First-principles data

We ran PET-OMat-S (machine-learned potential) on HfThCl$_{8}$ (I$\bar{4}$m2) and found that its shear modulus (Hill average) is 17.14 GPa, its Young's modulus (Hill average) is 44.11 GPa, its highest zone-centre vibration of the computed cell is 333.0 cm⁻¹, its Poisson's ratio (Hill average) is 0.287, its longitudinal speed of sound in a polycrystal is 3.590 km/s and its transverse speed of sound in a polycrystal is 1.962 km/s. When ScZn$_{2}$Si (P4/mmm) is calculated with PET-OMat-S (machine-learned potential), the volume is 16.1 Å³/atom. When PtS$_{2}$Cl$_{2}$ (C2/m) (+2.4% [010] uniaxial strain) is calculated with vdW-DF-cx, the energy relative to the unstrained cell is 3.643 meV/atom and the uniaxial stress, positive in tension is 2.372 GPa. We ran PBEsol+DMFT on Ca2Co4Si2GeSb (Amm2) and found that its largest lasting moment of a d shell in the paramagnet is 0.153 μB, its largest instantaneous moment of a d shell is 1.369 μB and its mass enhancement of the quasiparticles is 1.308. We ran r2SCAN+D3(BJ)-ATM on La6IrO12 (R-3) (+2.4% uniaxial strain along [0001]) and found that its largest spin moment on one atom is 1.399 μB, its energy relative to the unstrained cell is 4.266 meV/atom and its uniaxial stress, positive in tension is 3.477 GPa. When KRhS$_{2}$ (P$\bar{3}$m1) is calculated with DD-r2SCANH, the theoretical smallest direct gap is 2.253 eV. We ran B1WC on ordered AlAs$_{0.75}$Sb$_{0.25}$ (P3m1) and found that its theoretical smallest direct gap is 1.406 eV. When HfTiV2Ge2 (I4mm) is calculated with HSE06, the density of states within about 0.4 eV of the Fermi level is 0.410 states/eV per atom. When Mg$_{4}$AuAg$_{2}$ (R$\bar{3}$m) is calculated with r2SCAN+SOC, the density of states within about 0.2 eV of the Fermi level is 0.250 states/eV per atom. We ran PBEsol on CaTl$_{2}$I$_{4}$ (C2/m) (-1.2% [010] uniaxial strain) (remark: without LO-TO splitting) and found that its top optical phonon is 183 cm-1. When LiSb3O4Br2 (Amm2) is calculated with PBEsol, the transverse speed of sound in a polycrystal is 2.232 km/s and the elastic Debye temperature is 286.7 K. When VWCN (Pm) is calculated with PBEsol, the volume is 9.4 Å³/atom. When Al3B2As5 (R3m) is calculated with HSE06, the theoretical band gap is 1.23 eV. When LiInS2 (R-3m) is calculated with PBEsol+D3, the elastic constant C33 is 88.43 GPa, the elastic constant C44 is 38.75 GPa, the Poisson's ratio (Hill average) is 0.209, the longitudinal speed of sound in a polycrystal is 5.179 km/s, the transverse speed of sound in a polycrystal is 3.141 km/s and the elastic Debye temperature is 393.6 K. When TaNbCuAl$_{3}$ (R3m) ([1$\bar{1}$00] axis strained by +2%, remaining dimensions unchanged) is calculated with r2SCAN, the lowest optical phonon at the zone centre (negative if imaginary) is 118.9 cm⁻¹. We ran PET-OMAD-S (machine-learned potential) on MgHfIrZn (F$\bar{4}$3m) and found that its energy of formation is -0.49 eV/atom.